## tetragonal CsMn4Cl9 (space group I41/a)
r²SCAN+U+rVV10 results
rms displacement along one axis at 298 K (Cs): 0.170 Å
rms displacement along one axis at 298 K (Mn): 0.132 Å
rms displacement along one axis at 298 K (Cl): 0.134 Å

## CdGe2O5 (space group P-1)
r2SCAN results
rms displacement along one axis at 298 K (Cd): 0.089 Å
rms displacement along one axis at 298 K (Ge): 0.060 Å
rms displacement along one axis at 298 K (O): 0.081 Å

## Ba5Re3O15Cl (space group P63cm)
r2SCAN results
rms displacement along one axis at 298 K (Ba): 0.100 Å
rms displacement along one axis at 298 K (Re): 0.086 Å
rms displacement along one axis at 298 K (O): 0.120 Å
rms displacement along one axis at 298 K (Cl): 0.150 Å

## trigonal CaPbMnCl6 (space group P-31c)
r²SCAN+U+rVV10 results
rms displacement along one axis at 298 K (Ca): 0.139 Å
rms displacement along one axis at 298 K (Pb): 0.131 Å
rms displacement along one axis at 298 K (Mn): 0.137 Å
rms displacement along one axis at 298 K (Cl): 0.167 Å